CCSD(T)//ωB97X-D3(BJ) run on the gas-phase dissociative ionization e⁻ + In(OH)3 → In(OH)2 + OH⁺ + 2 e⁻ (remark: not checked against measurements) finished: minimum energy thermochemically required for the reaction at 0 K = 16.54 eV
RPBE run on single Ir atom adsorbed on Rh(111), before reaction with the surface (remark: the same calculation in r2SCAN+rVV10 missed its lab check) finished: −E_ads, relative to the free atom (positive for stable adsorption) = 4.45 eV
RPBE//r2SCAN+rVV10 run on α-cristobalite SiO2(101) surface with 4.9 single silanols/nm², etch step (*O)3Sn(OH) + HCl(g) → (*O)3SnCl + H2O(g) (HCl replacing OH; Sn in place of the reacting Si atom), 1.63 nm² surface cell (remark: r2SCAN+rVV10 missed its lab check on barriers; a higher saddle may lie on the way; the saddle covers only a later part of the step) finished: activation energy relative to the start of the reaction path = 0.13 eV, barrier height relative to the separated reactants = -0.53 eV, overall activation barrier including desorption (largest uphill energy difference from any state to a later one) = 0.25 eV
scalar-relativistic CCSD(T) run on an isolated pair of neutral Al and W atoms, lowest electronic state found, relative to the separate atoms (remark: not checked against measurements; lacks spin-orbit coupling, which matters here) finished: interaction energy ΔE_int at 1.5 Å = 13.59 eV, interaction energy ΔE_int at 1.6 Å = 8.868 eV, interaction energy ΔE_int at 1.8 Å = 3.170 eV, interaction energy ΔE_int at 2 Å = 0.344 eV, interaction energy ΔE_int at 2.2 Å = -1.328 eV, interaction energy ΔE_int at 2.4 Å = -2.085 eV
r2SCAN meta-GGA run on amorphous In-Ga-Zn oxide (In:Ga:Zn = 4:2:3), In atom (bonded to 5 O; 2.52 Å from the defect) at an O vacancy holding one H (charge +1; as H on metal; the missing O was bonded to 2 In and 2 Ga; nearest metals Ga at 1.8 Å, Ga at 2.1 Å, In at 2.5 Å, In at 2.5 Å and Zn at 3.2 Å) (remark: not checked against measurements; a learned potential made the glass; without the cell's charged background, about 0.2 eV higher per unit of positive charge; with the core hole its sign may differ) finished: ΔE_B(In 1s, initial state) with respect to the pristine-film In average = 0.27 eV, In 1s binding energy shift in the initial-state approximation, relative to the same atom without the defect = 0.20 eV
HSE06 hybrid DFT run on a regular Si-Si bond near the interface of SiO2 on Si0.75Ge0.25(001) strained to Si, 1.6 Å into the Si0.75Ge0.25 from interface 1, at a site bonded to 1 O + 3 Si (remark: one site in one model) finished: spin-only total magnetic moment of the supercell, charge state +1 = 1 Bohr magnetons, d_min(Si–Si) across the vacancy, q = +1 = 2.71 Å, largest local magnetic moment by Hirshfeld analysis, on Si, charge state +1 = 0.40 Bohr magnetons
RPBE//rev-vdW-DF2 run on reaction Ru(Me-amd)(CO)* → Ru(CO)* + Me-amd* on Ru(0001) precovered with 9.8 O per nm², 1.02 nm² cell, Me-amd: N,N'-dimethylacetamidinate (remark: this method puts whole depositions too far uphill) finished: energy change of the surface reaction, each species adsorbed on its own = 0.79 eV
r2SCAN meta-GGA run on MgO (space group Fm-3m), Ti on Mg's site, charge +2, atom: O with 1 Ti at 1.99 Å and 5 Mg at 2.15 to 2.27 Å, 2.0 Å from the defect finished: ground-state partial charge on oxygen from Bader analysis = -1.52 e, defect-induced change in the Bader charge on oxygen = 0.15 e